Calculated properties

Within rev-vdW-DF2, a (110)-cut slab of YSi2 (thickness ≈ 8 Å, La substituted for the outermost Y) is found to have a density of states within about 0.2 eV of the Fermi level of 0.423 states/eV per atom.